Calculated properties

amorphous InGaZnO4 quenched at 3 K/ps, Ga atom (bonded to 4 O; 2.72 Å from the defect) at an O vacancy (charge +2; the missing O was bonded to 3 Ga; nearest metals Ga at 1.7 Å, Ga at 2.1 Å, Ga at 2.7 Å, Ga at 2.7 Å and In at 3.3 Å) by HSE06 on r²SCAN geometries (remark: such values missed their lab check; a learned potential made the glass; includes a lasting rearrangement of the glass) => quadrupole coupling C_Q of ⁷¹Ga -11.4 MHz